1. Ti$_6$NiPt (Pm$\bar{3}$, cubic), 1/1 superlattice: PET-OMat-S (machine-learned potential) bulk modulus 140 GPa
2. SrCoPdGa (Pmm2, orthorhombic), 1/1 superlattice: optB88-vdW computed energy gap 0.0 eV
3. PdAu$_2$Se (Cmcm, orthorhombic): PET-OMAD-S (machine-learned potential) G$_{VRH}$ 12.32 GPa, Young's modulus (Voigt–Reuss–Hill average) 35.27 GPa, ω$_{max}$(Γ) of the simulation cell 235.0 cm-1, Poisson's ratio from the Hill-averaged bulk and shear moduli 0.432, longitudinal sound speed in the polycrystalline material 2.749 km/s, isotropic aggregate V$_S$ 0.951 km/s
4. ordered GeSe$_{0.5}$Te$_{0.5}$ (Pm, monoclinic): r2SCAN+rVV10 cell parameter a 6.736 Å, lattice parameter b 3.950 Å, unit-cell edge length c 8.361 Å, calculated density 5.429 g/cm^3, ⟨d$_{NN}$⟩ 2.624 Å, ∠(a, c) of the conventional cell 104.7 degrees
5. LaRhBN (P4/nmm, tetragonal): vdW-DF-cx volume per atom 14 Å3/atom
6. ZnAs2 (I4122): GGA-PBEsol calculated density 5.711 g/cm^3, ⟨d$_{NN}$⟩ 2.476 Å, cell parameter a 7.570 Å, unit-cell edge length c 4.368 Å, average nearest-neighbor distance around Zn (CN = 4) 2.526 Å [experiment: ZnAs2 (P21/c): density 5.08 g/cm³]
7. VSe$_2$H, two-dimensional structure, bilayer, 180° twist, Se on top of Se: HSE06+D3 computed energy gap 2.0 eV
8. Y4PdAuPb2 (Pm), 1 + 1 superlattice: PET-OMAD-S (machine-learned potential) G$_{VRH}$ 29.65 GPa, Young's modulus (Voigt–Reuss–Hill average) 77.84 GPa, ω$_{max}$(Γ) of the simulation cell 161.4 cm-1, Poisson's ratio from the Hill-averaged bulk and shear moduli 0.313, longitudinal sound speed in the polycrystalline material 3.511 km/s, isotropic aggregate V$_S$ 1.833 km/s
9. TiSeS (R$\bar{3}$m, rhombohedral), 4/4 superlattice: r2SCAN+rVV10 volume per atom 21 Å3/atom
10. Pb$_2$Hg$_2$S$_3$Se (R3m, rhombohedral): r2SCAN+rVV10 (remark: doubtful: it includes the strain energy of another functional's geometry) formation enthalpy -0.4 eV/atom
11. Pd5Sn (Cmmm): LDA N(E) within ~0.4 eV of E$_F$ 0.740 states/eV per atom
12. LaYScGaC (Pmmm, orthorhombic), 1/1 superlattice: OFR2 (remark: doubtful: it includes the strain energy of another functional's geometry) formation enthalpy -0.5 eV/atom
13. ZrTiGe$_2$O$_8$ (I$\bar{4}$m2, tetragonal), 1/1 superlattice: GGA-PBEsol hole effective mass (harmonic mean over directions) 2.397 m0
14. InCrFBrCl (Pmmm, orthorhombic), 1/1 superlattice: CHGNet 0.3.0 (machine-learned potential) (remark: doubtful: it relaxed to a cell whose proportions differ from the given one's by over 8%) elastic-constant Debye temperature T$_D$ 170.4 K
15. YLuBi2O8 (C2), 1 + 1 superlattice: HSE volume per atom 13 Å3/atom
16. Mn$_3$Fe$_3$Co$_2$ (Pmm2, orthorhombic), 1/1 superlattice: LDA (remark: doubtful: it includes the strain energy of another functional's geometry) formation enthalpy -0.1 eV/atom
17. La$_2$Co$_2$Si$_3$Ge$_3$ (Pmn2$_1$, orthorhombic), 2/2 superlattice: r²SCAN N(E) within ~0.4 eV of E$_F$ 0.353 states/eV per atom
18. SrRhNiBiSb (Pma2), 2 + 2 superlattice: r²SCAN calculated density 8.649 g/cm^3, ⟨d$_{NN}$⟩ 2.753 Å, cell parameter a 6.412 Å, lattice parameter b 10.39 Å, unit-cell edge length c 6.688 Å, average nearest-neighbor distance around Sb (CN = 4) 2.582 Å
19. ZrTiNi4 (Cmmm): MACE-MPA-0 (machine-learned potential) volume per atom 14 Å3/atom
20. Hf4Cr2ZnCd (Pmmm), 1 + 1 superlattice: LDA (remark: doubtful: it includes the strain energy of another functional's geometry) formation enthalpy 0.0 eV/atom
21. Cd$_2$HfAlPd$_4$ (P4/mmm, tetragonal), 1/1 superlattice: rSCAN (remark: doubtful: it includes the strain energy of another functional's geometry) formation enthalpy -0.6 eV/atom
22. Ba$_2$AgIrS$_4$ (C2/m, monoclinic), 1/1 superlattice: r²SCAN calculated density 5.639 g/cm^3, ⟨d$_{NN}$⟩ 2.575 Å, cell parameter a 10.82 Å, lattice parameter b 6.890 Å, unit-cell edge length c 5.564 Å, ∠(a, c) of the conventional cell 93.19 degrees
23. ZrCrV$_4$C$_2$ (Amm2, orthorhombic), 1/1 superlattice: SevenNet-0 (machine-learned potential) (remark: doubtful: it relaxed to a cell whose proportions differ from the given one's by over 8%) formation enthalpy -0.3 eV/atom
24. NbMoAs2 (C2), 3 + 3 superlattice: r²SCAN volume per atom 17 Å3/atom
25. PdAl$_2$ (Fm$\bar{3}$m, cubic): r²SCAN volume per atom 17 Å3/atom
26. AgGaSeS (Pmm2, orthorhombic), 1/1 superlattice: HSE formation enthalpy -0.6 eV/atom
27. La$_2$Pt$_2$CuAuZn$_4$ (P$\bar{4}$m2, tetragonal), 1/1 superlattice: GGA-PBEsol volume per atom 19 Å3/atom
28. ScInTe$_2$ (P$\bar{3}$m1, trigonal), 3/3 superlattice: r²SCAN calculated density 5.627 g/cm^3, ⟨d$_{NN}$⟩ 2.999 Å, cell parameter a 4.218 Å, unit-cell edge length c 23.84 Å, average nearest-neighbor distance around Sc (CN = 6) 2.964 Å, average nearest-neighbor distance around In (CN = 6) 3.357 Å
29. Ba2CuAgSb2 (P-3m1), 2 + 2 superlattice: HSE computed energy gap 0.5 eV
30. NbTiMoCo (P4mm): PET-OMat-S (machine-learned potential) formation enthalpy -0.2 eV/atom
31. ordered Zr$_{0.5}$Ti$_{0.5}$O$_2$ (Pmma, orthorhombic), 2/2 superlattice: HSE volume per atom 13 Å3/atom
32. K6OS2 (P-3m1): AM05 hole effective mass (harmonic mean over directions) 1.644 m0